Formula, Space group, Case, Method, Average volume per atom [Å^3/atom]
VCuO₄, No. 74, uniaxially strained by +2% along [001], r2SCAN, 11